Calculated properties

1. low-density a-InGaZnO4 (ρ = 4.75 g/cm³), O atom (bonded to 2 In and 1 Ga; 3.94 Å from the defect) at interstitial H (charge -1; as a hydroxyl; nearest metals Zn at 2.5 Å, In at 2.8 Å, Ga at 2.9 Å, In at 2.9 Å and Ga at 3.5 Å): DFT-r2SCAN (remark: such values missed their lab check; a learned potential made the glass; it may ionize in a larger cell; metals trap two of the electrons, and in HSE06 such forms are almost never as stable as charge +1; includes a lasting rearrangement of the glass) ¹⁷O C_Q 6.21 MHz, EFG tensor asymmetry 0.05